Computed values

[PBE+D3(BJ)] In5GaSe5S in P3m1: lattice parameter a = 3.958 angstrom, lattice constant c = 24.52 angstrom
[PBEsol] Fe3Co in Pmma, no. 51, Ni substituting for Co, 12.5% Ni: lattice parameter a = 3.961 angstrom, cell length b = 2.793 angstrom, lattice constant c = 7.940 angstrom, average distance from the dopant site to its 8 nearest neighbors = 2.442 angstrom, relative change in volume per atom = 0.075 %
[LDA] HfZrO4 in I41/a: lattice parameter a = 5.014 angstrom, lattice constant c = 10.19 angstrom, density ρ = 8.654 g cm⁻³, avg. NN distance rNN = 2.054 angstrom, shortest interatomic distance = 2.050 angstrom
[PBE] ScAl3N4 in Cm, no. 8: lattice parameter a = 21.09 angstrom, cell length b = 3.224 angstrom, lattice constant c = 5.640 angstrom
[PBEsol] Cd4HgTe5 in I-4, In substituting for Cd, 1 in 12: lattice parameter a = 10.30 angstrom, lattice constant c = 6.524 angstrom, average distance from the dopant site to its 4 nearest neighbors = 2.863 angstrom, relative change in volume per atom = 1.197 %
[PBEsol] MgV2O6 in C2/m, no. 12, N substituting for O (3-fold site), 5.56% N: lattice parameter a = 10.00 angstrom, cell length b = 3.459 angstrom, lattice constant c = 7.044 angstrom, average distance from the dopant site to its nearest neighbor = 1.732 angstrom, relative change in volume per atom = 2.147 %
[PBE] CaAg4Bi2 in R-3m, no. 166: lattice parameter a = 4.860 angstrom, lattice constant c = 24.47 angstrom
[PBE] ZnCr2S4 in I41/amd, no. 141, Mg substituting for Zn, 1 in 4: lattice parameter a = 7.123 angstrom, lattice constant c = 10.08 angstrom, average distance from the dopant site to its 4 nearest neighbors = 2.423 angstrom, relative change in volume per atom = 1.233 %
[PBEsol] In2GaN3 in P3m1, no. 156: lattice parameter a = 3.417 angstrom, lattice constant c = 16.74 angstrom
[r2SCAN] WMoS2Se2, sheet: lattice parameter a = 3.249 angstrom, cell length b = 5.628 angstrom, out-of-plane distance between the outermost atoms = 3.216 angstrom
[PBE] quartz (SiO2) in P3221, no. 154: lattice parameter a = 5.028 angstrom, lattice constant c = 5.518 angstrom [experimental value: a = 4.9, c = 5.4 Å (quartz, single crystal)]
[PBEsol] Cd5HgS3Te3 in P3m1: lattice parameter a = 4.346 angstrom, lattice constant c = 21.42 angstrom
[r2SCAN] chalcopyrite AgInSe2 in I-42d, no. 122: lattice parameter a = 6.155 angstrom, lattice constant c = 11.86 angstrom [experimental value: a = 6.102, c = 11.69 Å (chalcopyrite, 298 K)]
[PBEsol] Hf2Au, (001) film, about 12 Å thick: lattice parameter a = 3.205 angstrom, avg. NN distance rNN = 2.916 angstrom, out-of-plane distance between the outermost atoms = 9.376 angstrom
[PBEsol] CdSnP2 in R3m, no. 160: lattice parameter a = 4.167 angstrom, lattice constant c = 20.21 angstrom, density ρ = 4.805 g cm⁻³, avg. NN distance rNN = 2.500 angstrom, shortest interatomic distance = 2.448 angstrom [experimental value: CdSnP2 (chalcopyrite, I-42d): density = 4.853 g/cm³ (X-ray)]
[PBE] C14 ZrAl2: lattice parameter a = 5.288 angstrom, lattice constant c = 8.774 angstrom, density ρ = 4.538 g cm⁻³, avg. NN distance rNN = 2.773 angstrom, shortest interatomic distance = 2.580 angstrom [experimental value: a = 5.271, c = 8.758 Å (C14), density = 4.561 g/cm³ (X-ray density)]
[PBE+D3(BJ)] PdTa2S2Se4 in C2/m, no. 12: lattice parameter a = 12.08 angstrom, cell length b = 3.315 angstrom, lattice constant c = 10.41 angstrom, density ρ = 7.607 g cm⁻³, avg. NN distance rNN = 2.466 angstrom, angle β between the conventional lattice vectors a and c = 117.3 deg
[r2SCAN] Cu2InGaO4 in Pmma, no. 51: lattice parameter a = 11.49 angstrom, cell length b = 3.127 angstrom, lattice constant c = 5.468 angstrom
[r2SCAN] GeSi3 in P3m1, no. 156: lattice parameter a = 3.868 angstrom, lattice constant c = 25.58 angstrom
[PBEsol] Sc2AlGaO6 in R3, no. 146, Ca substituting for Sc (site 2 of 2), 1 in 8: lattice parameter a = 5.152 angstrom, lattice constant c = 13.42 angstrom, average distance from the dopant site to its 6 nearest neighbors = 2.302 angstrom, relative change in volume per atom = 0.791 %
[r2SCAN] ZnSnO3 in R32, no. 155, Mg substituting for Zn, 1 in 8: lattice parameter a = 5.270 angstrom, lattice constant c = 14.23 angstrom, average distance from the dopant site to its 6 nearest neighbors = 2.115 angstrom, relative change in volume per atom = -0.160 %
[PBE] In5GaP2As4 in P1, no. 1: lattice parameter a = 4.258 angstrom, cell length b = 7.421 angstrom, lattice constant c = 11.30 angstrom
[PBEsol] Ga4P2AsSb in R3m: lattice parameter a = 4.007 angstrom, lattice constant c = 39.28 angstrom
[LDA] TiO2 in I4/mmm, Cl substituting for O (2-fold site), 12.5% Cl: lattice parameter a = 8.953 angstrom, lattice constant c = 3.783 angstrom, average distance from the dopant site to its 2 nearest neighbors = 2.335 angstrom, relative change in volume per atom = 8.870 %